{"compound": "RuAuF6", "space_group": "R-3m, rhombohedral", "method": "DFT (PBEsol)", "minimum optical phonon frequency ω_min at the Γ point (imaginary modes negative) [1/cm]": -46.49}
{"compound": "CuCdZn2O4", "space_group": "P3m1, trigonal", "method": "r2SCAN+rVV10", "magnetization M [μB/atom]": 0.12}